Computed values

r²SCAN+D3(BJ) predicts that Se-site As (As<sub>Se</sub>) (site 2 of 3) in monoclinic NiV<sub>2</sub>Se<sub>6</sub> in C2/m (on 1 of 18 sublattice sites) has an electronic DOS in a window of about ±0.4 eV centered on the Fermi energy of 0.369 states/eV per atom.

r²SCAN+rVV10 gives Cl substituting for O (site 1 of 2) in CaNi4O8 in R-3m (1 in 16) a M<sub>tot</sub> per cell of 5 μB and a maximum local spin moment of 1.659 μB.

r2SCAN predicts that Re substituting for In in zinc-blende InAs in F-43m (12.5% Re) (remark: doubtful) has a ΔV<sub>atom</sub>/V<sub>atom</sub> of -2.648 %.

PBEsol predicts that Mn substituting for Cu in Ca2YCu2 in P4/mbm (1 in 12) has an electronic DOS in a window of about ±0.4 eV centered on the Fermi energy of 0.828 states/eV per atom, a degree of spin polarisation around E<sub>F</sub> of -8.76 % and a maximum local spin moment of 3.383 μB.

r2SCAN predicts that Si substituting for C (site 3 of 3) in Cu2C3S3 in P-1 (1 in 12) has a lattice constant a of 4.026 Å, a unit cell dimension b of 7.951 Å, a unit-cell parameter c of 8.315 Å, an average distance from the dopant site to its 2 nearest neighbors of 1.804 Å and a ΔV<sub>atom</sub>/V<sub>atom</sub> of 2.177 %.

PBEsol predicts that a neutral native Al interstitial (Al<sub>i</sub>) in tetragonal ordered Sc<sub>0.2</sub>Al<sub>0.8</sub>N in I-4m2 (50 atoms/cell) (remark: doubtful: the moment doesn't fit the electron count, so bands are partly filled on this k-mesh) has a M<sub>tot</sub> per cell of 0.851 μB and a maximum local spin moment of 0.172 μB.

HSE06 gives Ir-site Pd (Pd<sub>Ir</sub>) in monoclinic ScIrO<sub>4</sub> in P2<sub>1</sub>/c (on 1 of 8 sublattice sites) (remark: doubtful: it includes the strain energy of another functional's geometry) a substitutional energy of 1.57 eV.

CHGNet 0.3.0 (machine-learned potential) gives tetragonal TiGa(001) in I4<sub>1</sub>/amd (d<sub>slab</sub> = 4.8 Å) a surface energy per unit area of 1.19 J/m^2.

optB88-vdW gives a neutral Sc monovacancy (V<sub>Sc</sub>) in rock salt ScP in Fm-3m (32 atoms/cell) an electronic DOS in a window of about ±0.4 eV centered on the Fermi energy of 0.246 states/eV per atom.

HISS predicts that tetragonal EuC<sub>2</sub>(100) in I4/mmm (d<sub>slab</sub> = 3.8 Å) (remark: doubtful) has an electron affinity of 3.49 eV.

optPBE-vdW gives hexagonal Ca<sub>2</sub>Mg<sub>6</sub>Y(10-10) in P6/mmm (d<sub>slab</sub> = 7.9 Å) (remark: doubtful) an electronic DOS in a window of about ±0.2 eV centered on the Fermi energy of 1.174 states/eV per atom.

PBEsol predicts that Al-site Ge (Ge<sub>Al</sub>) (site 3 of 5) in monoclinic InAl<sub>5</sub>N<sub>4</sub>P<sub>2</sub> in Cm (on 1 of 15 sublattice sites) has a lattice constant a of 12.77 Å, a unit cell dimension b of 3.306 Å, a unit-cell parameter c of 8.405 Å, an average distance from the dopant site to its 4 nearest neighbors of 2.388 Å and a ΔV<sub>atom</sub>/V<sub>atom</sub> of 1.380 %.

PBEsol+D3(BJ) predicts that a neutral S monovacancy (V<sub>S</sub>) (site 2 of 2) in orthorhombic ordered Mg<sub>0.5</sub>Hg<sub>0.5</sub>S in Pmc2<sub>1</sub> (32-site supercell, all Δμ = 0 relative to the elemental phases) (remark: doubtful: it includes the strain energy of another functional's geometry) has an E<sub>form</sub> of 3.43 eV.

rVV10 predicts that a neutral Mn-on-Te antisite in MnTe2S6 in C2/m (27-atom cell, from the pure elements) has an E<sub>form</sub> of -1.60 eV.

SOGGA predicts that a neutral Al monovacancy (V<sub>Al</sub>) (site 6 of 6) in trigonal Al<sub>6</sub>PAs<sub>3</sub>Sb<sub>2</sub> in P3m1 (48-site supercell, all Δμ = 0 relative to the elemental phases) (remark: doubtful) has an E<sub>form</sub> of 1.55 eV.

PBEsol predicts that cubic MgHfNiCu in F-43m has an E<sub>f</sub> of -0.23 eV atom⁻¹.